Simulation summary

vdW-DF-cx predicts that a neutral Cu interstitial in BaAg2IrF8 (space group P2/m) (36-atom cell) has a density of states within about 0.4 eV of the Fermi level of 0.458 states/eV per atom, a spin polarisation near the Fermi level of -27.52 %, a net spin moment of the cell of 1.936 μB and a largest spin moment on one atom of 0.476 μB.